{"formula": "As on Si's site near the interface of SiO2 on Si0.75Ge0.25(001) strained to Si", "case": "1.2 Å into the amorphous SiO2 from interface 1, at a site bonded to 4 O, Fermi level at the VBM of Si0.75Ge0.25, against grey As and Si", "xc": "HISS", "remark": "one site in one model; includes a wider rearrangement of the stack; the defect moves or rebonds away from this site; not checked against measurements", "formation energy, charge state -1 [eV]": 6.38}
{"formula": "cyclo[C(CH2CH3)(SiI)CHCHCHCH] adsorbed on Ni/Si-terminated NiSi(010) (axes b < a < c)", "xc": "rev-vdW-DF2", "remark": "this method missed its lab check; some starts fell apart, so it may be short-lived", "formation energy referenced to gas-phase CH4, SiH4, HI and H2 [eV]": 3.70}
{"formula": "MoO2(acac)2 adsorbed on Mo(321)", "case": "acac: acetylacetonate", "xc": "rev-vdW-DF2", "remark": "this method missed its lab check; some starts fell apart, so it may be short-lived", "ΔEf [Mo(s), CH4(g), H2O(g), H2(g) reference] [eV]": 3.11}
{"formula": "interstitial-type Ga defect near the boundary of non-crystalline Al2O3 on non-crystalline InGaZn4O7", "case": "0.2 Å into the amorphous Al2O3 from interface 1, bonded to 4 O at charge +3, bonded to 3 O + 2 Zn at charge +1, Fermi level at the VBM of amorphous InGaZn4O7, against α-Ga", "xc": "HSE06 hybrid DFT", "remark": "one site in one model; not converged with the cell's size; a hybrid's energy for a metal is a doubtful reference; not checked against measurements", "formation energy, charge state +2 [eV]": -3.46}
{"formula": "SiHOC(CF3)(CHC(CF3)(O)) adsorbed on Rh(100)", "xc": "rev-vdW-DF2", "remark": "this method missed its lab check; some starts fell apart, so it may be short-lived", "E_f vs. H2O(g), CH4(g), SiH4(g), HF(g) and H2(g) [eV]": 5.77}
{"formula": "interstitially incorporated O close to where the HfO2/SiO2 stack meets a strained Si0.5Ge0.5(001) layer pseudomorphic to Si", "case": "0.1 Å into the amorphous SiO2 from interface 1, the upper (001) face of Si0.5Ge0.5 against SiO2, bonded to 2 Si at charge 0, bonded to 2 Si at charge -2, Fermi level at the VBM of Si0.5Ge0.5, against O2 molecules", "xc": "r2SCAN meta-GGA", "remark": "one site in one model; the defect moves or rebonds away from this site; not converged with the cell's size; not checked against measurements", "formation energy, charge state 0 [eV]": -4.04, "formation energy, charge state -1 [eV]": -2.53}
{"formula": "Se vacancy (V_Se) close to the interface between amorphous Al2O3 and the underlying monolayer WSe2", "case": "1.6 Å into the monolayer WSe2 from interface 1, at a site bonded to 3 W, Fermi level at the VBM of monolayer WSe2, against trigonal Se", "xc": "HSE06+D3(BJ)", "remark": "one site in one model; not checked against measurements", "formation energy, charge state -1 [eV]": 4.95}
{"formula": "O-vacancy defect close to the Al2O3-on-GaAs(001) interface (GaAs termination: As)", "case": "2.2 Å into the amorphous Al2O3 from interface 1, the upper As-terminated (001) face of GaAs against Al2O3, at a site bonded to 4 Al, Fermi level at the VBM of GaAs, against O2 molecules", "xc": "r2SCAN meta-GGA", "remark": "one site in one model; a nearby site is lower; a lower state of another sort isn't counted; includes a wider rearrangement of the stack; not converged with the cell's size; a lower structure may be missing; not checked against measurements", "formation energy, charge state +2 [eV]": 6.16}
{"formula": "interstitial hydrogen close to the interface of a-HfO2 on 1L WSe2", "case": "0.4 Å into the monolayer WSe2 from interface 2, bonded to 1 O at charge +1, bonded to 1 Hf at charge -1, Fermi level at the VBM of monolayer WSe2, against H2 molecules", "xc": "r2SCAN+rVV10", "remark": "one site in one model; its depth differs with its charge; not checked against measurements", "formation energy, charge state +1 [eV]": -1.20}
{"formula": "SiH2Cl adsorbed on Si-terminated NbSi2(10-12) precovered with 7.8 CH3 per nm²", "case": "1.53 nm² cell", "xc": "r2SCAN+rVV10//rev-vdW-DF2", "remark": "the same calculation in rev-vdW-DF2 missed its lab check on clean surfaces; the surface itself rearranges; the layer rearranges into a higher form than its reference, and a lower one may exist; may include a further rebuilding of the surface", "reaction energy to form it from the gases SiH4, HCl and H2 [eV]": -1.09, "adsorption energy penalty vs. the clean surface (positive = weaker binding) [eV]": 0.76}
{"formula": "interstitial O in amorphous In-Ga-Zn oxide (In:Ga:Zn = 2:1:3)", "case": "at a site where it rests at charge 0 as a peroxide ion, with O bonded to Zn at 1.95 Å, Zn at 2.13 Å, In at 2.24 Å, and O bonded to Zn at 2.02 Å, Ga at 2.16 Å, Zn at 2.47 Å, Fermi level at the conduction band minimum, against ½O2", "xc": "HSE06 (relaxed in HSE06)", "remark": "a learned potential made the glass; not checked against measurements, and a related check on crystals missed; one site in one model; a lower form of another sort isn't counted", "formation energy of the defect in the -1 charge state [eV]": 0.66}
{"formula": "CHCCHCC adsorbed on Al/Ir-terminated IrAl(110) precovered with 15.6 Al per nm²", "case": "1.02 nm² cell", "xc": "rev-vdW-DF2", "remark": "this method missed its lab check on clean surfaces; the surface itself rearranges", "formation energy ΔEf with respect to gaseous CH4 and H2 [eV]": 7.31, "adsorption energy penalty vs. the clean surface (positive = weaker binding) [eV]": 0.28}
{"formula": "interstitial hydrogen near the interface between SiO2 and Ge(001)", "case": "0.4 Å into the amorphous SiO2 from interface 2, bonded to 1 O at charge +1, bonded to 1 O at charge -1, Fermi level at the VBM of Ge, against H2 molecules", "xc": "HISS", "remark": "one site in one model; includes a wider rearrangement of the stack; its rebonding leaves an atom further out short of a bond; the H stays a proton, with its electrons on the stack's own atoms; its depth differs with its charge; not checked against measurements", "formation energy, charge state -1 [eV]": 1.34}
{"formula": "Cu(CH3C(O)CHC(CH2)O)(P(CH3)3) adsorbed on Al/Cu-terminated η2-CuAl(001) (axes b < c < a)", "xc": "r2SCAN+rVV10//rev-vdW-DF2", "remark": "the same calculation in rev-vdW-DF2 missed its lab check; a bond is so stretched that an adsorbate may be little more than its pieces", "E_f [Cu(s)/CH4(g)/H2O(g)/PH3(g)/H2(g) references] [eV]": 3.83}
{"formula": "CH2 adsorbed on Ru(0001) precovered with 0.6 cymene per nm²", "case": "1.59 nm² cell, cymene: p-cymene", "xc": "RPBE//rev-vdW-DF2", "remark": "the same calculation in rev-vdW-DF2 missed its lab check on clean surfaces", "formation energy ΔEf with respect to gaseous CH4 and H2 [eV]": 1.02}
{"formula": "interstitial Si near the interface of SiO2 on Si(001) (model 3)", "case": "2.3 Å into the amorphous SiO2 from interface 1, bonded to 2 O + 2 Si at charge +2, bonded to 3 Si at charge -2, Fermi level at the VBM of Si, against Si", "xc": "r2SCAN meta-GGA", "remark": "one site in one model; includes a wider rearrangement of the stack; the defect moves or rebonds away from this site; not converged with the cell's size; not checked against measurements", "formation energy, charge state 0 [eV]": 0.35}